Calculated properties

RPBE run on single Mo adatom on one pseudomorphic layer of Ag grown on W(110) (remark: not checked against measurements; the clean slab's structure differs between functionals; the added element's arrangement is assumed) finished: hopping diffusion barrier in the easiest direction = 0.169 eV